Computed values

Formula; Space group; experiment; Theory; Formation energy per atom [eV per atom]
monoclinic Ag2Ni2TiO5; Pm; -; r2SCAN+U; -1.53
hexagonal NaSrAs; P-62m; -; r2SCAN+rVV10; -1.07
cubic Au3In10; Pm-3m; -; r2SCAN meta-GGA; -0.07
monoclinic K2Mn5Cl12; C2/m; -; r2SCAN+U+rVV10; -1.75
orthorhombic HfTaCo; Fddd; -; DFT (PBE); -0.24
rhombohedral Mn3Fe2O4F4; R3m; -; r2SCAN+U; -2.25
tetragonal EuBeSiO4; I-4; -; r2SCAN meta-GGA; -3.14
trigonal Pd3Sn7Sb2; P3m1; -; DFT (PBE); -0.26
trigonal NaCaScF6; P3; -; r2SCAN meta-GGA; -3.96
orthorhombic LaAlO3; Imma; La2Al2O6 (R-3c): formation enthalpy = -3588 kJ/mol, or -3.7185 eV/atom (298 K); DFT (PBE); -3.27
LiMgSn; P-6m2; -; DFT (PBE); -0.18
EuCl2·2H2O; C2/m; -; r2SCAN+rVV10; -1.62